Relaxed structures from a DFT study of an Al vacancy near the interface of pseudomorphic Al0.25Ga0.75N on GaN(0001)

They can include metastable forms and reference structures, such as a clean host or a free molecule. Learned potentials proposed many of the starting structures, and made any amorphous part.

A periodic cell (Al19Ga140N160, charge -3), relaxed in HSE06:
319
Lattice="12.7344 0 0 0 11.0283 0 0 0 25.7721" pbc="T T T"
N -0.001 1.841 0.727
N 3.172 1.836 0.688
N 6.366 1.837 0.724
N 9.56 1.836 0.688
N 1.586 4.597 0.724
N 4.77 4.578 0.726
N 7.962 4.578 0.726
N 11.146 4.597 0.724
N -0.001 7.356 0.689
N 3.17 7.357 0.727
N 9.562 7.357 0.727
N 1.59 10.107 0.729
N 4.762 10.119 0.727
N 7.97 10.118 0.727
N 11.142 10.107 0.729
N 6.366 7.352 0.999
Ga 1.595 0.918 1.336
Ga 4.77 0.917 1.327
Ga 7.962 0.917 1.327
Ga 11.137 0.918 1.336
Ga -0.001 3.682 1.341
Ga 3.186 3.674 1.329
Ga 6.366 3.683 1.336
Ga 9.546 3.674 1.329
Ga 1.593 6.442 1.331
Ga 4.797 6.443 1.3
Ga 7.935 6.443 1.3
Ga 11.139 6.441 1.331
Ga -0.001 9.184 1.337
Ga 3.195 9.183 1.342
Ga 6.366 9.165 1.3
Ga 9.537 9.183 1.342
N 1.588 0.917 3.308
N 4.767 0.928 3.306
N 7.965 0.928 3.306
N 11.143 0.917 3.308
N 3.174 3.668 3.306
N 6.366 3.674 3.314
N 9.558 3.668 3.306
N 12.733 3.675 3.311
N 1.581 6.434 3.307
N 4.737 6.411 3.331
N 7.994 6.411 3.331
N 11.151 6.434 3.307
N 3.18 9.191 3.317
N 6.366 9.232 3.332
N 9.552 9.191 3.317
N 12.733 9.188 3.309
Ga 6.366 7.352 3.811
Ga -0.001 1.837 3.925
Ga 3.181 1.839 3.926
Ga 6.366 1.839 3.919
Ga 9.551 1.839 3.926
Ga 1.592 4.597 3.922
Ga 4.769 4.594 3.924
Ga 7.963 4.594 3.924
Ga 11.14 4.597 3.922
Ga 3.182 7.347 3.926
Ga 9.55 7.347 3.926
Ga -0.001 7.35 3.928
Ga 1.593 10.106 3.925
Ga 4.778 10.114 3.925
Ga 7.954 10.114 3.925
Ga 11.139 10.106 3.925
N -0.001 1.839 5.895
N 3.18 1.838 5.898
N 6.366 1.834 5.894
N 9.552 1.838 5.898
N 1.59 4.595 5.895
N 4.773 4.586 5.901
N 7.959 4.586 5.901
N 11.142 4.595 5.895
N -0.001 7.352 5.899
N 3.175 7.355 5.903
N 6.366 7.352 5.858
N 9.557 7.355 5.903
N 1.588 10.11 5.897
N 4.767 10.113 5.902
N 7.965 10.113 5.902
N 11.144 10.11 5.897
Ga 1.59 0.918 6.517
Ga 4.774 0.918 6.516
Ga 7.957 0.918 6.516
Ga 11.142 0.918 6.517
Ga 3.182 3.676 6.517
Ga 6.366 3.673 6.515
Ga 9.55 3.676 6.517
Ga 12.733 3.677 6.516
Ga 1.592 6.433 6.518
Ga 4.784 6.438 6.489
Ga 7.948 6.438 6.489
Ga 11.14 6.433 6.518
Ga -0.001 9.19 6.517
Ga 3.182 9.19 6.517
Ga 6.366 9.179 6.489
Ga 9.55 9.19 6.517
N 1.589 0.918 8.482
N 4.774 0.92 8.482
N 7.958 0.92 8.482
N 11.142 0.918 8.482
N 3.18 3.675 8.483
N 6.366 3.674 8.485
N 9.552 3.675 8.483
N 12.733 3.675 8.484
N 1.589 6.431 8.483
N 4.774 6.433 8.47
N 7.957 6.433 8.47
N 11.143 6.431 8.483
N 3.18 9.191 8.486
N 6.366 9.189 8.469
N 9.551 9.191 8.486
N 12.733 9.19 8.483
Ga -0.001 1.836 9.111
Ga 3.183 1.838 9.107
Ga 6.366 1.837 9.11
Ga 9.549 1.838 9.107
Ga 1.591 4.595 9.111
Ga 4.773 4.598 9.102
Ga 7.959 4.598 9.102
Ga 11.141 4.595 9.111
Ga 3.186 7.349 9.103
Ga 9.546 7.349 9.103
Ga -0.001 7.352 9.108
Ga 6.366 7.352 9.095
Ga 1.59 10.109 9.111
Ga 4.778 10.108 9.102
Ga 7.954 10.108 9.102
Ga 11.142 10.109 9.111
N -0.001 1.835 11.071
N 3.182 1.838 11.065
N 6.366 1.835 11.07
N 9.55 1.838 11.065
N 1.592 4.596 11.071
N 4.771 4.596 11.066
N 7.961 4.596 11.066
N 11.14 4.596 11.071
N 3.183 7.349 11.066
N 9.55 7.349 11.066
N -0.001 7.352 11.066
N 6.366 7.352 11.057
N 1.588 10.111 11.071
N 4.777 10.11 11.066
N 7.955 10.11 11.066
N 11.144 10.111 11.071
Ga 1.592 0.92 11.709
Ga 4.772 0.919 11.705
Ga 7.96 0.919 11.705
Ga 11.139 0.92 11.709
Ga 3.183 3.674 11.706
Ga 6.366 3.677 11.691
Ga 9.549 3.674 11.706
Ga 12.733 3.676 11.697
Ga 1.589 6.434 11.706
Ga 4.777 6.434 11.702
Ga 7.955 6.434 11.702
Ga 11.143 6.434 11.706
Ga -0.001 9.188 11.708
Ga 3.183 9.189 11.692
Ga 6.366 9.187 11.702
Ga 9.549 9.189 11.692
N 6.366 3.676 13.637
N 12.733 3.675 13.642
N 3.182 9.19 13.638
N 9.55 9.19 13.638
N 1.62 0.937 13.666
N 4.743 0.936 13.662
N 7.989 0.936 13.662
N 11.112 0.937 13.666
N 3.182 3.641 13.663
N 9.55 3.641 13.663
N 1.56 6.45 13.664
N 7.928 6.45 13.66
N 11.172 6.45 13.664
N 4.804 6.45 13.66
N 6.366 9.155 13.66
N 12.733 9.155 13.665
Ga -0.001 1.84 14.293
Al 3.183 1.838 14.274
Ga 6.366 1.839 14.285
Al 9.55 1.838 14.274
Ga 1.589 4.594 14.29
Ga 4.776 4.594 14.287
Ga 7.956 4.594 14.287
Ga 11.143 4.594 14.29
Al -0.001 7.352 14.274
Ga 3.183 7.353 14.287
Al 6.366 7.352 14.27
Ga 9.549 7.353 14.287
Ga 1.592 10.108 14.289
Ga 4.773 10.107 14.287
Ga 7.959 10.108 14.287
Ga 11.14 10.108 14.289
N 3.182 1.837 16.16
N 9.551 1.837 16.16
N -0.001 1.874 16.241
N 6.366 1.871 16.23
N 1.559 4.577 16.236
N 4.804 4.577 16.232
N 7.928 4.576 16.232
N 11.173 4.577 16.236
N -0.001 7.353 16.16
N 3.182 7.386 16.232
N 6.366 7.351 16.154
N 9.55 7.386 16.232
N 1.619 10.093 16.235
N 4.744 10.092 16.231
N 7.988 10.092 16.231
N 11.113 10.093 16.235
Al 6.366 3.674 16.846
Al 3.182 9.19 16.845
Al 9.55 9.19 16.845
Ga 1.599 0.923 16.859
Ga 4.767 0.923 16.855
Ga 7.965 0.923 16.855
Ga 11.133 0.923 16.859
Ga 3.182 3.667 16.857
Ga 9.549 3.667 16.857
Al 12.733 3.677 16.855
Ga 1.583 6.437 16.856
Ga 4.784 6.438 16.855
Ga 7.948 6.437 16.855
Ga 11.149 6.438 16.857
Ga 6.366 9.179 16.855
Ga 12.733 9.181 16.858
N 6.366 3.67 18.719
N 12.733 3.677 18.737
N 3.178 9.192 18.719
N 9.553 9.192 18.719
N 1.622 0.938 18.803
N 4.741 0.94 18.794
N 7.991 0.94 18.794
N 11.11 0.938 18.803
N 3.179 3.637 18.796
N 9.553 3.637 18.796
N 1.556 6.45 18.796
N 4.807 6.451 18.791
N 7.925 6.451 18.791
N 11.176 6.451 18.796
N 6.366 9.152 18.791
N 12.733 9.152 18.8
Ga -0.001 1.848 19.428
Al 3.185 1.839 19.425
Ga 6.366 1.845 19.43
Al 9.547 1.839 19.425
Ga 1.587 4.594 19.432
Ga 4.786 4.589 19.424
Ga 7.946 4.589 19.424
Ga 11.145 4.594 19.432
Al -0.001 7.35 19.424
Ga 3.185 7.363 19.424
Al 6.366 7.351 19.433
Ga 9.547 7.363 19.424
Ga 1.601 10.102 19.426
Ga 4.766 10.103 19.424
Ga 7.966 10.103 19.424
Ga 11.131 10.102 19.426
N 3.18 1.838 21.299
N 9.552 1.838 21.299
N 4.813 4.557 21.346
N 7.919 4.557 21.346
N -0.001 7.352 21.299
N 3.173 7.402 21.346
N 6.366 7.351 21.293
N 9.559 7.402 21.345
N 4.724 10.091 21.345
N 8.007 10.091 21.345
N -0.001 1.881 21.374
N 6.366 1.86 21.37
N 1.561 4.581 21.374
N 11.171 4.581 21.374
N 1.617 10.095 21.369
N 11.115 10.095 21.369
Ga 1.603 0.926 21.988
Ga 4.766 0.906 22.002
Ga 7.966 0.906 22.002
Ga 11.129 0.926 21.988
Ga 3.197 3.674 22.003
Al 6.366 3.671 21.986
Ga 9.535 3.674 22.003
Al 12.733 3.686 21.991
Ga 1.597 6.449 22.002
Ga 4.793 6.44 22.036
Ga 7.939 6.44 22.036
Ga 11.135 6.449 22.002
Ga -0.001 9.177 21.988
Al 3.188 9.187 21.984
Ga 6.366 9.169 22.035
Al 9.544 9.187 21.984
N 1.612 0.929 23.941
N 11.12 0.928 23.941
N 4.709 0.972 23.943
N 8.023 0.972 23.943
N 3.149 3.602 23.942
N 9.583 3.602 23.942
N 6.366 3.661 23.871
N 12.733 3.677 23.878
N 4.598 6.325 23.864
N 8.133 6.325 23.864
N 1.521 6.464 23.942
N 11.211 6.464 23.942
N -0.001 9.155 23.94
N 3.172 9.196 23.871
N 9.56 9.196 23.871
N 6.366 9.396 23.864
Ga -0.001 1.848 24.535
Ga 6.366 1.835 24.523
Ga 1.597 4.61 24.525
Ga 4.779 4.615 24.523
Ga 7.953 4.615 24.523
Ga 11.135 4.61 24.525
Ga 3.215 7.342 24.525
Ga 9.517 7.342 24.526
Ga 1.603 10.097 24.537
Ga 4.795 10.094 24.525
Ga 7.936 10.094 24.525
Ga 11.129 10.096 24.537
Al 3.168 1.837 24.551
Al 9.564 1.837 24.551
Al -0.001 7.356 24.552

A periodic cell (Al39Ga280N320, charge +4, net moment 1 μB), relaxed in HSE06:
639
Lattice="12.7344 11.0283 0 -12.7344 11.0283 0 0 0 25.7721" pbc="T T T"
N 6.223 7.434 0.318
N -0.006 1.841 0.705
N -4.783 4.592 0.706
N -1.598 4.591 0.705
N 1.583 4.6 0.712
N 4.776 4.611 0.721
N -6.371 7.356 0.66
N -3.192 7.356 0.704
N -0.017 7.355 0.662
N 3.139 7.38 0.717
N -11.145 10.114 0.702
N -7.965 10.116 0.703
N -4.781 10.116 0.703
N -1.608 10.113 0.705
N 1.568 10.119 0.711
N 4.727 10.13 0.717
N 7.946 10.098 0.721
N 11.129 10.104 0.7
N -9.551 12.88 0.66
N -6.371 12.883 0.699
N -3.192 12.878 0.653
N -0.011 12.875 0.704
N 3.17 12.873 0.662
N 6.357 12.866 0.712
N 9.54 12.856 0.661
N -4.788 15.625 0.682
N -1.593 15.627 0.706
N 1.586 15.628 0.702
N 4.773 15.624 0.705
N -3.19 18.391 0.682
N -0.009 18.383 0.652
N 3.181 18.388 0.703
Ga -4.777 17.463 1.24
Ga -3.192 3.673 1.338
Ga -4.787 6.437 1.337
Ga -1.606 6.434 1.339
Ga 4.693 6.438 1.312
Ga -6.373 9.184 1.337
Ga -0.023 9.186 1.346
Ga 6.322 9.257 1.312
Ga -7.976 11.946 1.343
Ga -4.775 11.944 1.343
Ga -1.596 11.945 1.343
Ga -11.143 11.954 1.339
Ga 1.584 11.961 1.346
Ga 11.134 11.962 1.344
Ga 3.182 14.708 1.34
Ga 1.598 17.465 1.341
Ga 4.78 17.467 1.337
Ga 0.006 20.22 1.342
Ga -0.015 3.677 1.355
Ga 3.156 3.667 1.35
Ga 1.541 6.433 1.356
Ga -9.552 9.193 1.351
Ga -3.195 9.188 1.352
Ga 3.136 9.215 1.383
Ga 9.548 9.228 1.387
Ga 4.751 11.986 1.355
Ga 7.954 11.974 1.35
Ga -6.402 14.689 1.387
Ga -3.147 14.682 1.369
Ga 0.015 14.7 1.358
Ga 6.363 14.714 1.353
Ga -1.551 17.444 1.369
N 4.776 6.452 3.241
N 6.35 9.179 3.241
N -4.814 17.484 3.18
N -3.191 3.671 3.288
N -0.007 3.678 3.298
N 3.179 3.683 3.29
N -4.784 6.435 3.288
N -1.598 6.435 3.289
N 1.58 6.438 3.295
N -9.557 9.195 3.295
N -6.374 9.193 3.287
N -3.193 9.194 3.297
N -0.012 9.192 3.293
N 3.167 9.198 3.309
N 9.542 9.193 3.3
N 7.95 11.945 3.29
N 11.133 11.947 3.289
N -11.145 11.954 3.287
N -7.966 11.956 3.288
N -4.781 11.956 3.287
N -1.604 11.957 3.289
N 1.584 11.955 3.293
N 4.765 11.952 3.295
N -6.375 14.712 3.3
N -3.194 14.715 3.291
N -0.009 14.711 3.298
N 3.176 14.706 3.289
N 6.36 14.705 3.298
N -1.604 17.467 3.29
N 1.579 17.467 3.287
N 4.77 17.465 3.288
N -0.008 20.22 3.286
Ga -0.005 1.84 3.938
Ga -4.781 4.599 3.935
Ga -1.603 4.597 3.937
Ga 1.579 4.598 3.943
Ga 4.761 4.605 3.933
Ga -6.373 7.354 3.937
Ga -3.193 7.353 3.936
Ga -0.017 7.356 3.946
Ga 3.166 7.36 3.937
Ga 6.35 7.361 3.926
Ga -11.145 10.115 3.936
Ga -7.963 10.111 3.936
Ga -4.784 10.109 3.936
Ga -1.604 10.113 3.939
Ga 1.569 10.12 3.948
Ga 4.759 10.118 3.937
Ga 7.943 10.115 3.933
Ga 11.146 10.117 3.945
Ga -9.557 12.869 3.943
Ga -6.374 12.86 3.945
Ga -3.193 12.865 3.947
Ga -0.009 12.87 3.942
Ga 3.172 12.874 3.946
Ga 6.359 12.874 3.942
Ga 9.545 12.87 3.943
Ga -4.787 15.638 3.92
Ga -1.592 15.625 3.949
Ga 1.59 15.629 3.94
Ga 4.769 15.629 3.937
Ga -3.201 18.383 3.92
Ga 0 18.389 3.946
Ga 3.18 18.384 3.935
N -0.007 1.838 5.885
N -4.78 4.596 5.885
N -1.598 4.596 5.886
N 1.586 4.598 5.887
N 4.769 4.606 5.874
N -6.373 7.355 5.886
N -3.189 7.355 5.885
N -0.006 7.355 5.89
N 3.181 7.353 5.879
N 6.362 7.354 5.863
N -11.15 10.113 5.884
N -7.965 10.115 5.884
N -4.782 10.115 5.885
N -1.599 10.115 5.887
N 1.584 10.113 5.891
N 4.772 10.109 5.879
N 7.946 10.107 5.874
N 11.134 10.109 5.886
N -9.555 12.872 5.887
N -6.373 12.874 5.886
N -3.192 12.874 5.888
N -0.008 12.871 5.888
N 3.177 12.868 5.891
N 6.361 12.867 5.887
N 9.544 12.865 5.888
N -4.782 15.639 5.862
N -1.599 15.628 5.887
N 1.585 15.627 5.886
N 4.769 15.626 5.885
N -3.201 18.378 5.862
N -0.01 18.383 5.887
N 3.176 18.383 5.884
Ga -3.19 3.678 6.53
Ga -0.008 3.677 6.531
Ga 3.177 3.68 6.53
Ga -4.781 6.435 6.528
Ga -1.6 6.434 6.53
Ga 1.584 6.435 6.531
Ga 4.768 6.438 6.53
Ga -9.556 9.193 6.528
Ga -6.373 9.193 6.528
Ga -3.191 9.192 6.529
Ga -0.01 9.193 6.533
Ga 3.176 9.193 6.529
Ga 6.359 9.192 6.531
Ga 9.541 9.191 6.524
Ga -7.965 11.949 6.531
Ga -4.782 11.949 6.532
Ga 7.952 11.949 6.53
Ga 11.137 11.95 6.532
Ga -11.149 11.95 6.53
Ga -1.598 11.95 6.533
Ga 1.585 11.951 6.534
Ga 4.77 11.95 6.531
Ga -6.373 14.712 6.524
Ga -3.193 14.711 6.528
Ga -0.004 14.707 6.534
Ga 3.18 14.709 6.531
Ga 6.362 14.708 6.53
Ga -4.785 17.466 6.531
Ga -1.601 17.466 6.527
Ga 1.588 17.464 6.531
Ga 4.77 17.464 6.528
Ga -0.004 20.223 6.532
N -3.188 3.676 8.48
N -0.003 3.677 8.483
N 3.183 3.68 8.479
N -4.779 6.434 8.479
N -1.596 6.434 8.48
N 1.59 6.435 8.479
N 4.774 6.437 8.477
N -9.555 9.193 8.481
N -6.371 9.193 8.478
N -3.188 9.192 8.482
N -0.005 9.192 8.482
N 3.181 9.191 8.48
N 6.363 9.189 8.477
N 9.544 9.189 8.476
N -11.146 11.95 8.48
N 1.587 11.949 8.482
N 4.772 11.946 8.479
N 7.955 11.944 8.479
N 11.139 11.947 8.481
N -7.962 11.951 8.48
N -4.78 11.951 8.481
N -1.597 11.951 8.481
N -6.37 14.71 8.476
N -3.192 14.71 8.476
N -0.006 14.708 8.484
N 3.179 14.706 8.48
N 6.363 14.704 8.482
N -4.781 17.465 8.477
N -1.601 17.465 8.476
N 1.586 17.464 8.48
N 4.771 17.463 8.478
N -0.005 20.221 8.481
Ga -0.004 1.838 9.121
Ga -4.778 4.597 9.119
Ga -1.597 4.596 9.121
Ga 1.589 4.597 9.12
Ga 4.771 4.599 9.122
Ga -6.371 7.353 9.115
Ga -3.188 7.352 9.119
Ga -0.005 7.353 9.118
Ga 3.179 7.353 9.122
Ga 6.363 7.354 9.124
Ga -11.146 10.112 9.12
Ga -7.961 10.111 9.119
Ga -4.781 10.111 9.119
Ga -1.596 10.111 9.121
Ga 1.586 10.111 9.121
Ga 4.772 10.111 9.122
Ga 7.954 10.11 9.122
Ga 11.139 10.111 9.12
Ga -9.554 12.869 9.118
Ga -6.371 12.868 9.119
Ga -3.188 12.869 9.118
Ga -0.004 12.867 9.122
Ga 3.18 12.868 9.118
Ga 6.363 12.866 9.12
Ga 9.547 12.867 9.118
Ga -4.78 15.627 9.123
Ga -1.598 15.627 9.12
Ga 1.59 15.626 9.12
Ga 4.771 15.626 9.119
Ga -3.189 18.382 9.123
Ga -0.004 18.382 9.117
Ga 3.181 18.381 9.118
N -0.002 1.835 11.076
N -4.775 4.596 11.075
N -1.596 4.596 11.076
N 1.593 4.597 11.075
N 4.772 4.598 11.078
N -3.185 7.349 11.074
N 3.183 7.349 11.078
N -6.369 7.353 11.068
N -0.001 7.352 11.07
N 6.366 7.352 11.076
N -11.147 10.112 11.075
N -7.958 10.112 11.074
N -4.78 10.112 11.074
N -1.591 10.111 11.075
N 1.588 10.11 11.076
N 4.777 10.109 11.078
N 7.954 10.109 11.079
N 11.141 10.11 11.076
N -9.553 12.868 11.07
N -6.369 12.867 11.075
N -3.186 12.869 11.071
N -0.001 12.864 11.076
N 3.183 12.865 11.07
N 6.366 12.862 11.075
N 9.548 12.865 11.07
N -4.776 15.628 11.079
N -1.598 15.626 11.077
N 1.593 15.625 11.075
N 4.772 15.624 11.074
N -3.188 18.378 11.079
N -0.003 18.381 11.07
N 3.182 18.379 11.073
Ga -3.186 3.674 11.712
Ga -0.002 3.677 11.701
Ga 3.181 3.674 11.712
Ga -4.779 6.434 11.71
Ga -1.592 6.434 11.712
Ga 1.587 6.434 11.713
Ga 4.775 6.435 11.718
Ga -9.552 9.191 11.699
Ga -6.369 9.188 11.71
Ga -3.186 9.189 11.699
Ga -0.002 9.187 11.712
Ga 3.181 9.19 11.702
Ga 6.365 9.188 11.718
Ga 9.549 9.191 11.705
Ga -11.142 11.949 11.712
Ga -7.963 11.949 11.711
Ga -4.776 11.948 11.71
Ga -1.595 11.948 11.71
Ga 1.593 11.948 11.712
Ga 4.773 11.949 11.713
Ga 7.959 11.95 11.712
Ga 11.138 11.949 11.712
Ga -6.369 14.705 11.704
Ga -3.186 14.702 11.714
Ga 0 14.704 11.698
Ga 3.184 14.702 11.711
Ga 6.366 14.704 11.7
Ga -4.779 17.463 11.72
Ga -1.591 17.464 11.714
Ga 1.59 17.463 11.71
Ga 4.777 17.463 11.71
Ga -0.001 20.218 11.711
N -9.55 9.19 13.649
N -3.184 9.188 13.649
N 0.002 14.703 13.649
N -3.183 3.639 13.675
N 3.183 3.642 13.677
N 0.001 3.676 13.653
N -4.805 6.448 13.672
N -1.561 6.449 13.674
N 1.563 6.449 13.677
N 4.807 6.451 13.685
N -6.367 9.154 13.672
N 0.001 9.153 13.675
N 3.184 9.189 13.653
N 6.367 9.153 13.685
N 9.551 9.188 13.659
N -11.112 11.965 13.676
N -7.989 11.965 13.675
N -4.746 11.963 13.673
N -1.621 11.962 13.673
N 1.624 11.962 13.675
N 4.747 11.962 13.676
N 7.989 11.963 13.676
N 11.113 11.964 13.676
N -6.366 14.705 13.659
N -3.185 14.669 13.681
N 3.185 14.667 13.673
N 6.368 14.701 13.651
N -4.804 17.478 13.69
N -1.562 17.48 13.681
N 1.563 17.478 13.672
N 4.806 17.477 13.672
N 0.001 20.185 13.674
Ga 0.001 1.84 14.286
Ga -4.776 4.593 14.285
Ga -1.591 4.593 14.286
Ga 1.59 4.594 14.288
Ga 4.774 4.592 14.284
Al -0.001 7.35 14.273
Al -6.366 7.35 14.269
Ga -3.184 7.351 14.284
Ga 3.18 7.355 14.286
Al 6.368 7.351 14.282
Ga -11.138 10.109 14.284
Ga -7.959 10.107 14.283
Ga -4.774 10.104 14.282
Ga -1.593 10.104 14.282
Ga 1.593 10.107 14.287
Ga 4.77 10.11 14.286
Ga 7.961 10.112 14.285
Ga 11.145 10.111 14.285
Al -9.551 12.866 14.273
Ga -6.367 12.863 14.284
Al -3.183 12.86 14.267
Ga 0.002 12.865 14.281
Al 3.185 12.865 14.272
Ga 6.368 12.868 14.287
Al 9.551 12.867 14.274
Ga -4.776 15.62 14.29
Ga -1.585 15.619 14.278
Ga 1.594 15.621 14.281
Ga 4.779 15.621 14.283
Ga -3.181 18.383 14.291
Al 0.006 18.382 14.268
Ga 3.187 18.381 14.281
N 0.003 1.873 16.249
N -4.803 4.574 16.246
N -1.56 4.575 16.248
N -6.364 7.35 16.168
N 0.003 7.347 16.174
N 6.373 7.348 16.199
N -3.181 7.383 16.244
N -11.109 10.093 16.247
N -7.987 10.091 16.245
N -4.743 10.088 16.244
N -1.62 10.086 16.244
N -9.548 12.868 16.176
N -6.366 12.897 16.249
N -3.18 12.858 16.168
N 0.004 12.896 16.244
N 3.188 12.862 16.173
N 9.551 12.863 16.176
N -1.553 15.601 16.244
N 1.568 15.603 16.244
N 4.81 15.603 16.245
N 0.01 18.382 16.169
N 3.19 18.414 16.243
N 1.565 4.577 16.254
N 4.805 4.575 16.251
N 3.183 7.387 16.253
N 1.625 10.087 16.251
N 4.744 10.09 16.253
N 7.99 10.093 16.251
N 11.117 10.093 16.25
N 6.369 12.896 16.253
N -4.803 15.603 16.272
N -3.18 18.414 16.273
Ga -3.183 3.668 16.843
Al 0 3.676 16.84
Ga 3.182 3.666 16.846
Ga -4.78 6.434 16.84
Ga -1.585 6.434 16.842
Ga 1.583 6.436 16.846
Ga 4.77 6.43 16.831
Al -9.547 9.188 16.835
Ga -6.365 9.177 16.838
Al -3.182 9.184 16.835
Ga 0.001 9.177 16.84
Al 3.183 9.189 16.845
Ga 6.367 9.196 16.831
Al 9.555 9.204 16.832
Ga -7.967 11.945 16.84
Ga -4.767 11.943 16.836
Ga -1.592 11.941 16.835
Ga 1.603 11.948 16.839
Ga -11.133 11.951 16.842
Ga 4.77 11.951 16.845
Ga 7.968 11.954 16.846
Ga 11.139 11.956 16.842
Al -6.377 14.694 16.832
Ga -3.166 14.681 16.822
Al 0.013 14.697 16.831
Ga 3.191 14.694 16.839
Al 6.37 14.703 16.839
Ga -4.775 17.461 16.839
Ga -1.562 17.458 16.822
Ga 1.598 17.462 16.835
Ga 4.788 17.463 16.838
Ga 0.008 20.213 16.838
N 0.005 3.678 18.74
N -9.548 9.188 18.734
N -3.182 9.185 18.733
N 9.553 9.209 18.744
N -6.382 14.695 18.743
N 0.012 14.697 18.731
N 6.372 14.697 18.738
N -3.182 3.632 18.809
N 3.192 3.645 18.821
N -4.804 6.446 18.803
N -1.556 6.447 18.807
N 4.799 6.448 18.808
N 1.566 6.452 18.818
N -6.365 9.149 18.802
N 0.004 9.145 18.805
N 3.19 9.185 18.755
N 6.366 9.162 18.808
N -11.105 11.97 18.809
N -7.993 11.963 18.808
N -4.741 11.962 18.805
N -1.614 11.955 18.8
N 1.631 11.96 18.805
N 4.747 11.957 18.817
N 7.992 11.954 18.821
N 11.114 11.97 18.81
N -3.16 14.647 18.797
N 3.192 14.66 18.804
N -1.529 17.471 18.797
N 1.574 17.475 18.801
N 4.816 17.475 18.801
N 0.005 20.182 18.807
N -4.793 17.472 18.886
Al 6.333 7.372 19.332
Ga -4.77 15.543 19.324
Ga -3.111 18.416 19.325
Ga 0.006 1.85 19.4
Ga -4.779 4.59 19.401
Ga -1.587 4.588 19.402
Ga 1.583 4.59 19.405
Ga 4.776 4.598 19.409
Al -6.361 7.347 19.398
Al -0.002 7.348 19.403
Ga -3.183 7.353 19.399
Ga 3.177 7.359 19.41
Ga -11.125 10.109 19.397
Ga -7.962 10.098 19.396
Ga -4.767 10.094 19.396
Ga -1.596 10.093 19.394
Ga 1.592 10.104 19.399
Ga 4.765 10.109 19.41
Ga 7.957 10.107 19.41
Ga 11.155 10.12 19.398
Al -3.171 12.839 19.391
Al -9.548 12.868 19.405
Ga -6.37 12.85 19.397
Ga 0.008 12.864 19.393
Al 3.186 12.863 19.401
Ga 6.369 12.875 19.404
Al 9.551 12.865 19.406
Ga -1.561 15.607 19.383
Ga 1.6 15.615 19.393
Ga 4.789 15.617 19.399
Al 0.032 18.383 19.391
Ga 3.199 18.385 19.395
N -6.361 7.35 21.292
N 0.008 7.345 21.3
N 6.377 7.345 21.267
N 9.539 12.847 21.306
N -9.542 12.887 21.305
N -3.176 12.854 21.29
N 3.191 12.853 21.299
N 0.019 18.382 21.291
N 0.002 1.877 21.366
N -4.806 4.569 21.365
N -1.56 4.568 21.367
N 1.567 4.578 21.374
N 4.825 4.621 21.417
N -3.18 7.384 21.363
N 3.211 7.385 21.407
N -11.104 10.098 21.365
N -7.988 10.093 21.362
N -4.742 10.089 21.362
N -1.623 10.081 21.36
N 1.623 10.086 21.365
N 4.759 10.064 21.407
N 7.962 10.051 21.417
N 11.109 10.086 21.37
N -6.364 12.91 21.368
N 0.005 12.898 21.36
N 6.369 12.891 21.373
N -4.788 15.571 21.358
N -1.546 15.599 21.358
N 1.57 15.599 21.36
N 4.815 15.599 21.363
Ga -4.738 17.441 21.41
N -3.143 18.418 21.359
N 3.196 18.419 21.359
Al 9.557 9.195 21.948
Al -6.368 14.698 21.948
Ga -3.144 14.667 21.93
Ga -1.537 17.448 21.929
Ga -3.188 3.663 21.964
Al 0 3.678 21.966
Ga 3.185 3.683 21.971
Ga -4.78 6.432 21.962
Ga -1.588 6.43 21.962
Ga 1.582 6.433 21.964
Ga 4.82 6.48 21.967
Ga 6.349 9.127 21.966
Al -9.544 9.189 21.96
Ga -6.366 9.175 21.959
Al -3.184 9.181 21.961
Ga -0.005 9.174 21.96
Al 3.166 9.197 21.972
Ga -7.969 11.945 21.953
Ga -4.765 11.939 21.952
Ga -1.584 11.932 21.951
Ga 1.601 11.948 21.959
Ga 7.956 11.942 21.972
Ga -11.131 11.96 21.961
Ga 4.772 11.951 21.964
Ga 11.139 11.959 21.954
Al 0.023 14.693 21.957
Ga 3.197 14.691 21.959
Al 6.371 14.7 21.966
Ga 1.614 17.459 21.951
Ga 4.794 17.461 21.959
Ga 0.015 20.215 21.953
N -3.193 3.612 23.924
N 0.012 3.685 23.863
N 3.236 3.708 23.939
N -4.808 6.445 23.921
N -1.558 6.442 23.922
N 1.579 6.459 23.928
N -0.009 9.141 23.922
N -9.552 9.19 23.857
N -6.37 9.151 23.92
N -3.189 9.186 23.858
N 3.141 9.212 23.868
N 9.538 9.182 23.853
N -1.605 11.948 23.913
N 4.747 11.939 23.928
N 7.961 11.884 23.939
N -11.099 11.991 23.923
N -8.005 11.97 23.916
N -4.74 11.975 23.921
N 1.625 11.971 23.921
N 11.107 11.978 23.918
N -3.14 14.64 23.903
N -6.367 14.724 23.853
N 0.01 14.703 23.856
N 3.194 14.655 23.919
N 6.371 14.683 23.863
N -1.509 17.462 23.902
N 1.589 17.47 23.912
N 4.82 17.474 23.919
N 0.002 20.18 23.921
N 5.007 6.716 24.082
N 6.238 8.845 24.082
Ga 0.007 1.861 24.53
Ga -4.782 4.588 24.528
Ga -1.597 4.584 24.527
Ga 1.586 4.603 24.541
Al -6.362 7.348 24.535
Ga -3.188 7.349 24.526
Al -0.016 7.348 24.539
Ga -11.118 10.125 24.526
Ga -7.967 10.095 24.526
Ga -4.774 10.089 24.527
Ga -1.604 10.086 24.528
Ga 1.543 10.13 24.538
Ga 11.191 10.166 24.531
Ga -6.392 12.8 24.531
Al -3.146 12.796 24.534
Al -9.544 12.891 24.539
Ga 0.007 12.869 24.528
Al 3.178 12.869 24.539
Ga 6.361 12.865 24.54
Al 9.535 12.85 24.54
Ga -1.545 15.601 24.544
Ga 1.609 15.613 24.525
Ga 4.788 15.618 24.527
Al 0.087 18.386 24.533
Ga 3.21 18.384 24.525
Ga 4.828 4.616 24.586
Ga 3.103 7.437 24.573
Ga 4.661 10.131 24.573
Ga 7.97 10.053 24.586
Ga -4.753 15.201 24.636
Ga -2.803 18.575 24.637
N 5.983 7.572 24.684
